DFT results

compound & space group & functional & D(E) averaged from about 0.4 eV below to about 0.4 eV above E$_F$ [states/eV per atom] \\
\hline
ordered Ge$_{0.375}$Sn$_{0.625}$ & I$\bar{4}$2m, #121 & WC & 0.084 \\